First-principles data

In3PAsSb (Cm) / r²SCAN / enthalpy of formation: -0.29 eV per atom
Na2LiTaS4 (P-42m) / rSCAN (remark: doubtful: it includes the strain energy of another functional's geometry) / enthalpy of formation: -1.33 eV per atom
Ti4PdAg3 (P4/mmm) / HSE06 (remark: doubtful: it includes the strain energy of another functional's geometry) / enthalpy of formation: 0.02 eV per atom
rock-salt beryllium telluride / r2SCAN+rVV10 / enthalpy of formation: 0.10 eV per atom
Rb2MnSnS4 (I-42m) / LDA (remark: doubtful: it includes the strain energy of another functional's geometry) / enthalpy of formation: -0.89 eV per atom
Ag2Cu2TiS4 (I-42m) / HSE06 / enthalpy of formation: -0.71 eV per atom
In3P2As (Pmn21) / GGA-PBEsol / enthalpy of formation: -0.20 eV per atom
Fe2NiSi (F-43m) / r2SCAN+rVV10 / enthalpy of formation: -0.32 eV per atom
Co2NiSi3 (C2/m) / PET-OMat-S (machine-learned potential) / enthalpy of formation: -0.40 eV per atom
Rb2TeF4Br2 (I4/mmm) / GGA-PBEsol / enthalpy of formation: -2.06 eV per atom
Sn2Pb3S3Se2 (R-3m) / GGA-PBEsol / enthalpy of formation: -0.51 eV per atom
MoPt2Ni (P4/mmm) / SOGGA / enthalpy of formation: -0.10 eV per atom
TaTiVN3 (P3) / GGA-PBEsol / enthalpy of formation: -1.34 eV per atom
K2CuF2Br2 (C2/m) / HSE06 / enthalpy of formation: -1.91 eV per atom
LaNiSiN (P4/nmm) / LDA / enthalpy of formation: -1.26 eV per atom
BaAg2Sn2 (I4/mmm) / r²SCAN / enthalpy of formation: -0.43 eV per atom